CsNiPS₄ (space group I4/mcm, no. 140) / HSE06 hybrid DFT / theoretical band gap: 2.97 eV
C2HAg2ClN2S2 (space group P21/c) / HSE06 hybrid DFT / theoretical band gap: 3.21 eV